Calculated properties

With DFT (r2SCAN), we obtain for Al substituting for Zn at an intrinsic stacking fault (ISF) on (111) in ZnS in F-43m, No. 216 (defect charge of +1) (remark: not checked against measurements) a dopant segregation energy at the site closest to the fault plane, taken from the side of the polar fault with the lower dopant energy, negative values meaning segregation is favored of 0.003 eV and a minimum segregation energy over sites near the planar fault, for the side of the polar fault on which the defect has the lower energy, negative if bound to the fault of -0.010 eV.

With r2SCAN+rVV10, we obtain for the band of the antisymmetric N-C stretch of CH3 bonded to N (mixed with the skeletal bend at Ga bonded to N and three O; one mode per cell) at the reacting site after the step SiMe3(NMe2) → SiMe3* + NMe2* on pristine β-Ga2O3(010) (cell covering 1.4 square nanometres) (remark: the product may have lower forms) an average length of the stretching bonds of 1.489 Å, a bond-parallel Cartesian force constant k∥ between the two bonded atoms of 16.5 eV/Å² and a band composition (share of the assigned motion) of 75 %.

With PBE0-D3(BJ)/SMD//B3LYP-D4, we obtain for the aqueous cleavage of the Si-Si bond of Si(OH)3-Si(GeH3)3 (a cluster model of SiGe) by F⁻ (3 further explicit waters, etchant at 1 mol/L, associative path) (remark: this method missed its lab check) a relative Gibbs energy of the post-reaction complex (25 °C, separated reactants as zero) of -54.0 kJ mol⁻¹.

Calculations on the Zr–H complex (Zr_Y–H_i) in cubic Y2O3 (charge -1, spin 1/2, on the Y site with 6 O at a mean 2.28 Å, about C1 symmetry, nucleus: O with 1 Zr at 2.18 Å and 3 Y at 2.25 to 2.30 Å, 2.18 Å from the atom with the most spin) with hybrid DFT (HSE06) yield a ¹⁷O isotropic hyperfine coupling constant of -8.28 MHz, a ¹⁷O anisotropic HFCC A_aniso (A∥ = A_iso + 2A_aniso) of -3.88 MHz, a nuclear quadrupole coupling constant of ¹⁷O of -1.16 MHz, a quadrupole asymmetry parameter of 0.41, a Voronoi spin population of the atom of 0.061 electrons and a l = 0 projected spin population in the atom's PAW sphere of 0.001 electrons.

With hybrid DFT (HSE06), we obtain for a C vacancy with added H near the interface of nitrided SiO2 on the polar faces of 4H-SiC (nitrided SiO2/4H-SiC interface 1 (Si face, (0001)), 3.8 Å into the 4H-SiC) (remark: one site in one model; the passivant doesn't stay bonded at the defect; the defect moves or rebonds away from this site; this method missed its lab check) a thermodynamic transition level ε(0/-1) relative to the 4H-SiC valence band maximum of 2.38 eV.

With TASK, we obtain for N_O point defect close to the interface of amorphous Al2O3 on amorphous InGa3Zn2O8 (6.3 Å into the a-InGa3Zn2O8 from interface 1) (remark: one site in one model; a metastable level in HSE06; the same calculation in HSE06 missed its lab check) a thermodynamic transition level ε(+1/0) relative to the valence band maximum of amorphous InGa3Zn2O8 of 1.04 eV and a thermodynamic transition level ε(0/-1) relative to the valence band maximum of amorphous InGa3Zn2O8 of 1.31 eV.

Calculations on the etch step CH3F(g) → CH3 (on 2 Ag) + F (on 3 Ag) (CH3F breaking its C-F bond) on (111)-oriented silver with a clean surface (simulation cell with a 1.15 nm² cross-section parallel to the surface) with rev-vdW-DF2//r2SCAN+rVV10 (remark: not checked against measurements) yield an energy barrier from the adsorbed state of 1.51 eV, an ETS relative to the separated reactants of 1.35 eV, an energy barrier for the back reaction of 0.99 eV and an effective barrier, defined as the largest rise from any state to a later state of 1.51 eV.

With r2SCAN ΔSCF on r2SCAN+rVV10 geometries, we obtain for a surface O atom (bonded to O and 2 Hf; level with the adsorbate-free surface's top heavy atom; one of 2 alike) beside reacted F2 (split into 2 × F (on Hf)) on clean m-HfO2(001) (at a coverage of 0.95/nm²) (remark: its lab check passed, but had no case like this; the surface is metastable, as it has a lower form; other products may be lower; less sure, as electrons probably drifted into a level that the hole pulls down) an O 1s core-level binding energy (CLBE, from the surface's pre-adsorption vacuum level, aligned to one measured peak) of 537.78 eV, a ΔEB(O 1s) relative to the substrate line of 1.73 eV and an O 1s final-state shift vs. the substrate line of 0.37 eV.

Calculations on an O atom (bonded to 1 In and 2 Ga at 1.82 to 2.12 Å) in amorphous oxide with a metal composition of In:Ga:Zn = 2:3:1 (undefected host, quenched structure no. 5) with HSE06 on r2SCAN geometries (remark: such values missed their lab check; a learned potential made the glass) yield a ¹⁷O C_Q of 5.47 MHz.

With r2SCAN+rVV10, we obtain for the etch step *AlCl + HCl(g) → *AlCl-Cl + H (on 1 O) (HCl splitting its H-Cl bond) on surface-chlorinated α-Al2O3(0001) with terminal Cl and bridging OH coverages of 5.1 and 5.1 nm⁻², respectively (computational cell spanning 1.37 nm² in the surface plane) a r(Al–Cl) (newly formed bond, product) of 2.25 Å.

With DFT (r2SCAN), we obtain for the N–Sn complex (N_Si–Sn_Si) in c-Si (spin state with total moment 0 μB for defect charge +1 and 1 μB for defect charge 0) (remark: this method missed its lab check) a (+1/0) level relative to the valence band maximum of 0.43 eV and a (+1/0) level's depth below the conduction band minimum of 0.35 eV.

Calculations on the reaction NH3* + F* → NH2* + HF* on Si/Ti-terminated C54-TiSi2(131) (axes a < b < c) with harmonic transition-state theory on optB88-vdW//rev-vdW-DF2 (remark: the same calculation in rev-vdW-DF2 missed its lab check on barriers) yield a log10 of the forward rate constant in s⁻¹ at 200 °C, per site at unit coverages of -6.0, a log10 of the forward rate constant in s⁻¹ at 300 °C, per site at unit coverages of -2.7, a log10 of the forward rate constant in s⁻¹ at 400 °C, per site at unit coverages of -0.3 and a log10 of the reverse rate constant in s⁻¹ at 300 °C, per site at unit coverages of 11.8.

Calculations on the Rh(CH2CHCH2)3* + O* → Rh(CH2CHCH2)2* + CH2CH(CH2)O* step on the (100) surface of Rh with harmonic transition-state theory on r2SCAN+rVV10//rev-vdW-DF2 (remark: the same calculation in rev-vdW-DF2 missed its lab check on barriers; a bond is so stretched that an adsorbate may be little more than its pieces; the barrier may be far too high, as the path may not begin at the reactant's lowest pose; the path may not begin at the reactant's pose; DFT didn't follow the whole path) yield a log10 of the forward rate constant in s⁻¹ at 200 °C, per site at unit coverages of -0.2, a log10 of the forward rate constant in s⁻¹ at 300 °C, per site at unit coverages of 1.9 and a log10 of the forward rate constant in s⁻¹ at 400 °C, per site at unit coverages of 3.4.

Calculations on Hf on La's site next to interstitial O in hexagonal La2O3 in P-3m1 (charge +2, spin 1/2, about C1 symmetry, nucleus: Hf with 6 O at 2.05 to 2.27 Å, part of the defect, 3.2 Å from the atom with the most spin) with PBEsol on HSE06 geometries (remark: the isotropic part lacks core polarization) yield a ¹⁷⁷Hf isotropic hyperfine parameter a_iso of -9.31 MHz and a ¹⁷⁷Hf dipolar HFC A_dip (A∥ = A_iso + 2A_dip) of -0.32 MHz.

With DFT (r2SCAN), we obtain for a free-standing (112) nanofilm (thickness 1.13 nm) of NbAs in I41md, No. 109 (10 atomic planes, different top and bottom terminations (top: Nb), ordered array of 3.2 O adatoms per nm² on the upper surface) (remark: magnetic here, unlike the bulk, perhaps spuriously; functionals differ widely on its moments) a maximum atomic magnetic moment of 0.73 Bohr magnetons, a min. on-site moment μ_min (negative if antiparallel to μ_max) of -0.03 Bohr magnetons and a signed sum of atomic magnetic moments in the 21-atom cell of 1.60 Bohr magnetons.

With RPBE, we obtain for O diffusion along the coincidence interface of Rh(111) with N-terminated wurtzite AlN(000-1) (surface cell ratio 4:3, misorientation 30°, ε1 = -0.1% and ε2 = -0.1% in AlN) (remark: the same calculation in r2SCAN missed its lab check; an idealized interface; metastable, as the host can rebuild around the defect) an energy change on segregation from the lowest-energy site in bulk Rh (negative if energetically favourable) of -1.38 eV.